Calculated properties

[PBEsol] TaAl5 (R-3c), +2.25% uniaxial strain along [0001], other dimensions held: D(E) averaged from about 0.4 eV below to about 0.4 eV above EF = 0.300 states/eV per atom, σ_uniaxial (tensile > 0) = 5.672 GPa
[revPBE] AuInTeSe (R3m, #160): average volume per atom = 26.2 A^3/atom
[rigid-ion Morse (force field)] MgZnO2 (R-3m, #166), (0001)-plane biaxial strain: +1.5%, cell clamped out of plane: E_strain = 5.385 meV atom⁻¹, average of the two in-plane principal stresses (tension taken as positive) = 5.982 GPa
[PBEsol] merenskyite (palladium ditelluride), +2% axial strain along [1-100] at fixed cross-section: D(E) averaged from about 0.2 eV below to about 0.2 eV above EF = 0.490 states/eV per atom, E_strain = 3.342 meV atom⁻¹, σ_uniaxial (tensile > 0) = 2.241 GPa
[PBE] SnHg3Se2Te2 (C2/m, #12): D(E) averaged from about 0.2 eV below to about 0.2 eV above EF = 0.254 states/eV per atom
[HSE06@PBE] orthorhombic tridymite (SiO2) (C2221): calculated energy gap = 7.42 eV; vs observed: SiO2 (phase not stated): band gap = 8.8 eV (approximate value)
[TPSS] niobium hemicarbide (Pnma, #62), +1.6% axial strain along [010] at fixed cross-section: D(E) averaged from about 0.4 eV below to about 0.4 eV above EF = 0.458 states/eV per atom
[GW (G₀W₀@PBE)] Ba2SbI (P3m1): calculated energy gap = 2.42 eV
[PBE] tetragonal zirconium oxide sulfide (P4/nmm, #129), (001)-plane biaxial strain: -1%: lowest zone-centre optic mode frequency (negative when imaginary) = 163.4 cm^-1
[PET-OMat-S (machine-learned potential)] Sc6Y2CN (Fm-3m, #225): average volume per atom = 20.6 A^3/atom
[LAK] Co2PtNi (Pmmm) (remark: doubtful: it includes the strain energy of another functional's geometry): ΔEf = -0.09 eV/atom
[PBE] Co3Ag2B2 (Pbam, #55): net spin moment = 0.00 μ_B/atom
[r2SCAN+D3(BJ)-ATM] NbPt3SSe7 (Pm, #6) (remark: doubtful: it relaxed to a cell whose proportions differ from the given one's by over 8%): D(E) averaged from about 0.4 eV below to about 0.4 eV above EF = 0.282 states/eV per atom
[rev-vdW-DF2] GaBAsP (R3m, #160), +0.75% uniaxial deformation along [1-100] (remark: without LO-TO splitting): top zone-centre optical mode = 698 cm^-1
[PBE] Pb2Si3C3Sn2 (R3m): average volume per atom = 20.1 A^3/atom
[PBEsol] B2 ZrRu (Pm-3m) (remark: without LO-TO splitting): top zone-centre optical mode = 192 cm^-1